Simulation summary

amorphous InGaO_x (In/Ga = 2/1), O atom (bonded to 3 In and 1 Ga; 3.78 Å from the defect) at an O vacancy (charge +2; the missing O was bonded to 2 In and 1 Ga; nearest metals Ga at 2.0 Å, In at 2.3 Å, In at 2.5 Å, Ga at 2.7 Å and In at 3.0 Å) by r²SCAN (remark: such values missed their lab check; a learned potential made the glass) -> C_Q (e²qQ/h) of ¹⁷O -2.65 MHz, electric-field-gradient (EFG) asymmetry η 0.35
the reaction SiH3SiH2* → SiH3* + SiH2* on Si-terminated Mo3Si(110) precovered with 4.4 Cl per nm², 1.35 nm² cell by harmonic transition-state theory on optB88-vdW//rev-vdW-DF2 (remark: the same calculation in rev-vdW-DF2 missed its lab check on clean surfaces' barriers) -> 300 °C reverse rate constant per site at unit coverages, log10(k/s⁻¹) 6.0
initially bare Ge(100), with buckled dimers (p(2×2)), then modified (added F: 4.7 per nm²), recoil ejection of F from the surface, kick along the outward normal to the F atom, which has 1 F-Ge bond to the surface and is outermost, 1.28 nm² cell at 0 K, one trajectory after a recoil of 5.18 eV by r2SCAN molecular dynamics -> maximum restoring force F_max on F 3.43 eV/Å, outward normal displacement of F at peak force 0.53 Å, angle between the flight direction and the surface normal as the F comes clear 20 deg, parallel kinetic energy E∥ of F on clearing the surface 0.07 eV, kinetic energy of the substrate when F clears the surface 0.17 eV, max atomic displacement (slab atoms, at the time of F escape) 0.42 Å
A-La2O3, vacancy–F complex (V_O–F_O), charge -2, spin 3/2, on the O site with 6 La at a mean 2.73 Å and the O site with 4 La at a mean 2.39 Å, about Cs symmetry, nucleus: La with 6 O at 2.41 to 2.86 Å, 3.69 Å from the atom with the most spin by DD-PBE0 on HSE06 geometries (remark: the ground state is unsure) -> local spin population from Voronoi analysis 0.195 electrons
B diffusion along the coincidence interface of Cu(111) with bcc Ta(110), domain matching at 14:10 surface unit cells, 10.2° twist, Ta carrying strains of 3.1% and -2.7% by r²SCAN (remark: this method missed its lab check; an idealized interface) -> E(substitutional B) − E(most stable B state there) 0.72 eV, E(B_i) − E(most stable B state there) 0.00 eV
Al–Cp bond cleavage in CpAl(CH3CH(CH2)CH3)2* yielding Al(CH3CH(CH2)CH3)2* and surface-bound Cp on the Al/Ru termination of RuAl(110) by harmonic transition-state theory on rev-vdW-DF2 (remark: this method missed its lab check on barriers) -> 300 °C reverse rate constant per site at unit coverages, log10(k/s⁻¹) 8.0, common logarithm of the reaction probability per molecule striking the surface from the gas at 300 °C 0.0
surface reaction N2H4(ads) → NH2NH(ads) + H(ads) on Ir(211) precovered with 1.6 ethylcyclopentadienyl groups per nm², A = 1.82 nm² by harmonic transition-state theory on RPBE//rev-vdW-DF2 -> base-10 logarithm of the forward reaction rate constant in s⁻¹ at 200 °C 7.5, base-10 logarithm of the forward reaction rate constant in s⁻¹ at 300 °C 8.5, base-10 logarithm of the forward reaction rate constant in s⁻¹ at 400 °C 9.1, 300 °C reverse rate constant per site at unit coverages, log10(k/s⁻¹) 1.0
gaseous GeOF, name: fluorooxogermanium by G0W0@ωB97X-D3(BJ)//ωB97X-D3(BJ) (remark: not checked against measurements) -> binding energy of occupied level 1 counted down from the HOMO, degenerate levels counted once 11.4 eV, binding energy of occupied level 2 counted down from the HOMO, degenerate levels counted once 11.6 eV, binding energy of occupied level 3 counted down from the HOMO, degenerate levels counted once 12.0 eV, binding energy of occupied level 4 counted down from the HOMO, degenerate levels counted once 12.5 eV, binding energy of occupied level 5 counted down from the HOMO, degenerate levels counted once 12.7 eV, binding energy of occupied level 6 counted down from the HOMO, degenerate levels counted once 14.0 eV
Ge-doped InAlP2 (P-4m2, 1.4×10²¹ cm⁻³, 12.5% of Al sites substituted), ordered alloy, periodically repeated neutral dopants, lattice constants fixed at the undoped r2SCAN values, no SOC by r²SCAN (remark: not checked against measurements; one dopant per cell can't show mixed charge states) -> number of free carriers per dopant atom in the host bands 0.00
interstitial O near the interface of amorphous HfO2 on amorphous In2O3, 1.1 Å into the amorphous In2O3 from interface 2, bonded to 2 In + 1 O at charge +2, bonded to 1 Hf + 3 In at charge -2 by HSE (remark: one site in one model; a metastable level; the glass itself may hold the carrier; includes a wider rearrangement of the stack; the defect moves or rebonds away from this site; not converged with the cell's size; this method missed its lab check; includes rebonding) -> mass-weighted atomic displacement on charge capture or emission, ΔQ (-1/-2) 18.9 amu^½ Å
Si vacancy with 4 N in place of 4 C beside it near the interface of SiO2 on the polar faces of 4H-SiC, in the 4H-SiC, 3.2 Å away from interface 1 with SiO2, Si face (0001) by r²SCAN (remark: one site in one model; not checked against measurements) -> passivation reaction energy (negative if exothermic) exchanging atoms with N2 molecules and graphite (Fermi level at mid-gap of 4H-SiC) -12.57 eV
clean (111) surface of copper, Cl atom (bonded to C; one of 2 alike) of intact adsorbed CCl4, adsorbate coverage of 1.14 per nm² by r2SCAN ΔSCF on r2SCAN+rVV10 geometries (remark: not checked against measurements; at best metastable, as a reacted form is lower) -> Cl 2p3/2 BE shift, initial-state part (adsorbate-free surface WF added, reference: Cl bonded to C in gas-phase CCl4) 1.01 eV
rutile TiO2, Ti-site Hg, net spin moment: 0 μB for charge +2, 1 μB for charge +1 by HSE (remark: one charge is never the lowest (negative U); depends on the cell's size; the host also self-traps holes; such energies were too low in their lab check) -> vertical photoionization energy for hole emission from charge state +2 1.98 eV
the aqueous cleavage of the Si-Ge bond of SiH-Ge at a corner of a ten-atom cage cut from silicon and capped with H, as on a (111) face, with Si elsewhere (a cluster model of SiGe) by water, 3 further explicit waters, in pure water, associative path by B3LYP-D4/C-PCM (remark: this method missed its lab check; rough, as its top isn't a saddle; ωB97M-V's barriers for Ge and SiGe are far above those from measured etch rates) -> rise in G at 25 °C evaluated between the same two points as the ωB97M-V barrier 131.6 kJ/mol
zinc-blende GaP (F-43m), interstitial H next to interstitial H, charge 0, D2d symmetry by HSE06 at r2SCAN's lattice -> d(H–H) at the defect (64-site cell, 1 k-point) 0.752 Å
Si2H6* → SiH3SiH2* + H* step on CoSi2(111) with Si termination and 4.0 Cp per nm² preadsorbed, A = 1.49 nm² by RPBE//rev-vdW-DF2 (remark: the layer has a lower arrangement that the search missed) -> energy of the activated complex relative to the reactant in the gas phase 2.11 eV
ordered Hf0.5Zr0.5O2 (Pc, no. 7), vacancy–W complex (V_Hf–W_Hf), polar orthorhombic phase, Hf and Zr in alternate (001) planes, charge -3, spin 1/2, about C1 symmetry, nucleus: Zr with 7 O at 2.04 to 2.27 Å, 3.49 Å from the atom with the most spin by HSE (remark: not checked against measurements) -> quadrupolar coupling constant of ⁹¹Zr 22.7 MHz, EFG asymmetry (Vxx − Vyy)/Vzz 0.73
GaN (gallium nitride), P–Mn complex (P_N–Mn_Ga), charge 0, spin 2, about C3v symmetry, nucleus: Ga with 4 N at 1.92 to 1.96 Å, 3.25 Å from the atom with the most spin, mean of 6 alike by HSE (remark: the isotropic part lacks core polarization) -> isotropic hyperfine parameter a(⁶⁹Ga) 16.5 MHz, dipolar hyperfine coupling T(⁶⁹Ga) (A∥ = A_iso + 2T) 1.03 MHz
amorphous indium gallium zinc oxide with an atomic ratio of In:Ga:Zn = 2:2:1, O atom (neighbours Zn at 1.94 Å (which has 4 O), In at 2.17 Å (5 O), In at 2.23 Å (6 O), In at 2.29 Å (6 O)), no defects, quench #1, broadening = 1 eV, energy calibrated to expt. ZnO peak by LAK with a full core hole on r2SCAN geometries (remark: not checked against measurements; a learned potential made the glass) -> O K-edge absorption intensity at the top of peak 1 of 3 (as a cross section) 0.91 Mb, absolute height of the 2nd of 3 peaks in the oxygen K-edge absorption spectrum 0.76 Mb, oxygen K-edge X-ray absorption cross section at peak 3 of 3 0.80 Mb
Pt2Si (platinum silicide) (I4/mmm, no. 139), shear plane (010), shear direction [100], remaining stresses zero by r²SCAN -> shortest Pt–Pt bond length at peak stress among bonds present in the unstrained crystal 2.74 Å, d_max(Pt–Pt) at peak stress over the neighbour pairs of the undeformed lattice 2.97 Å, shortest Pt–Si bond length at peak stress among bonds present in the unstrained crystal 2.47 Å, maximum Pt–Si bond length at peak stress (bonds as defined in the unstrained crystal) 2.48 Å
amorphous In-Ga oxide (In:Ga = 1:2), O atom (bonded to 3 Ga at 1.85 to 1.99 Å), defect-free, quenched sample 3 by HSE06 on r2SCAN geometries (remark: such values missed their lab check; a learned potential made the glass) -> C_Q (e²qQ/h) of ¹⁷O 4.72 MHz
TiSi2 (Cmcm), Sn on Si's site, the lowest of the inequivalent sites, rich limits set by the pure elements or spontaneous vacancies, ignoring other compounds by PBEsol on r2SCAN geometries (remark: not checked against measurements) -> Sn impurity formation energy in the Ti-rich limit, referenced to bulk Sn 0.44 eV, Sn impurity formation energy in the Si-rich limit, referenced to bulk Sn 1.45 eV
gaseous RuH(CH2CHCHCH2)Br(CO)2 by ωB97X-D3(BJ) (remark: a species has a lower, rearranged form) -> total dipole moment 5.36 D
Pca2_1 Hf0.5Zr0.5O2(111) ferroelectric capacitor with Ir(111) electrodes under short-circuit boundary conditions, 6 cation planes thick, ordered alloy, fcc Ir strained to fit the film, abrupt single-domain model, polarization counted from cubic fluorite, with 1/2 F added for each outermost cation at its top interface, polarized away from the top interface by r2SCAN+rVV10 (remark: not checked against measurements) -> out-of-plane polarisation at the film centre normalised to the bulk value 95 %
the first transition state in the aqueous cleavage of the Cd-Te bond of Cd(OH)(H2O)2-TeH (a cluster model of CdTe) by HF, 3 further explicit waters, etchant at 1 mol/L, a path on which the metal first binds the new group; at this point: Cd-F forms by B3LYP-D4/C-PCM -> distance between the central Cd and the leaving Te 2.778 Å, magnitude of the unstable-mode frequency 70 cm-1, length of the forming Cd–F bond 2.610 Å, angle between the forming bond and the leaving-group bond 172 deg
amorphous In-Ga oxide (In:Ga = 1:5), O atom (neighbours Ga at 1.83 Å (which has 4 O), Ga at 1.86 Å (4 O), In at 2.27 Å (5 O); 3.31 Å from the defect) at an O vacancy (charge 0; the missing O was bonded to 3 Ga; nearest metals Ga at 1.7 Å, Ga at 2.2 Å, Ga at 2.2 Å, Ga at 3.4 Å and Ga at 3.5 Å) by r2SCAN ΔSCF (remark: not checked against measurements; a learned potential made the glass; includes a lasting rearrangement of the glass) -> oxygen 1s core-level binding energy minus its mean value in the film without defects 0.26 eV
gas-phase ligand-exchange reaction TiF4 + GeH4 → TiHF3 + GeH3F by transition-state theory with Eckart tunneling on PBE0-D3(BJ)//ωB97X-D3(BJ) (remark: not checked against measurements) -> log10 k at 100 °C (high-pressure limit, k in cm³ molecule⁻¹ s⁻¹) -31.7, log10 k at 200 °C (high-pressure limit, k in cm³ molecule⁻¹ s⁻¹) -27.6, log10 k at 300 °C (high-pressure limit, k in cm³ molecule⁻¹ s⁻¹) -24.9, log10 k at 400 °C (high-pressure limit, k in cm³ molecule⁻¹ s⁻¹) -22.9
amorphous indium gallium zinc oxide with an atomic ratio of In:Ga:Zn = 1:4:1, In atom (bonded to 6 O; 3.42 Å from the defect) at interstitial H (charge -1; as H on metal; nearest metals Ga at 1.6 Å, Ga at 1.6 Å, Ga at 2.5 Å, Ga at 3.1 Å and Ga at 3.3 Å) by r²SCAN (remark: not checked against measurements; a learned potential made the glass; usually not the lowest form at this charge; includes a lasting rearrangement of the glass; without the cell's charged background, about 0.2 eV higher per unit of positive charge; with the core hole its sign may differ) -> initial-state In 1s binding energy relative to the average for indium in the defect-free film 0.33 eV, initial-state ΔBE(In 1s) vs. the same atom without the defect 0.03 eV
V_O defect in the vicinity of the interface between a-Al2O3 and the (11-20) surface of ZnO, 2.3 Å into the ZnO from interface 1, total charge 0, reaction: the O vacancy + H2 → 2 H on its cations by HISS (remark: one path at one site in one model; not checked against measurements) -> energy change from the isolated neutral site and gaseous H2 to the initial state 1.83 eV, formation energy of the final state from the neutral site and gas-phase H2 0.44 eV
ZrSiO4 (I4_1/amd, no. 141), Zr-site B by r2SCAN with HSE06 band edges + a polaron self-interaction correction (remark: such peaks were too low in GaN; this method missed its lab check on levels) -> vertical emission energy for radiative electron capture by the 0 state 3.45 eV
α-AlF3(01-12) at its sixfold-coordinated site, ligand transfer F* + Sn(acac)2 → acac* + SnF(acac), which hands acac to a top Al atom (originally bonded to 6 F), cell area 1.92 nm² by RPBE//r2SCAN+rVV10 (remark: not checked against measurements) -> initial-state adsorption energy E_ads (negative values indicate binding) -0.11 eV, ΔE_rxn (separated reactants → adsorbed products, before desorption) -1.62 eV, reaction energy from the separated reactants to the separated products, in the surface's lowest form found -0.81 eV
intermetallic TaAl3 (I4/mmm, no. 139), D0₂₂ structure, P = 4 GPa held constant, shear system (001)[010], other stresses relaxed, stress and strain taken relative to the state at pressure by RPBE -> true (Cauchy) shear stress when sheared by 1.4% 1.54 GPa, true (Cauchy) shear stress when sheared by 3.5% 3.82 GPa, true (Cauchy) shear stress when sheared by 7% 7.43 GPa, true (Cauchy) shear stress when sheared by 10.5% 10.7 GPa, true (Cauchy) shear stress when sheared by 14% 13.3 GPa, true (Cauchy) shear stress when sheared by 17.5% 15.3 GPa